First-principles data

| Compound | Space group | Case | Functional | Remark | Average electron effective mass [m_0] |
|---|---|---|---|---|---|
| rhombohedral Pb₂ScBiO₆ | R3̄ | - | TPSS | - | 0.57 |
| ZnSnO3 | R32 | - | r²SCAN | - | 0.22 |
| tetragonal Sn₂ZrPbO₆ | P4mm | at a pressure of 5 GPa | mTASK | - | 0.34 |
| rhombohedral Ga₄Al₃P₆As | R3m | +1% biaxial strain parallel to (101̄0) | GGA-PBEsol | - | 0.38 |
| trigonal Ba₃As₂S₈ | P3̄m1 | -0.75% biaxial strain parallel to (0001) | GGA-PBEsol | - | 0.33 |
| C22H12N2O2S | P-1 | at 1 GPa | HSE06+D3(BJ) | doubtful | 4.19 |
| cubic NaAu₃TiTe₄ | P4̄3m | - | r²SCAN | - | 0.36 |
| triclinic C₁₄H₁₄I₂N₂OZn | P1̄ | - | r²SCAN+D3(BJ)-ATM | doubtful | 6.35 |
| rhombohedral C₃H₁₂AlN | R3m | +3.6% equibiaxial strain in (112̄0), other strain components zero | HSE06+D3 | - | 1.63 |
| HAlTeO5 | C2/c | - | r²SCAN | - | 0.48 |
| rocksalt potassium fluoride | - | - | TASK | - | 0.56 |
| tetragonal germanium(IV) sulfide | P4₂/nmc | - | HSE06+D3 | - | 0.26 |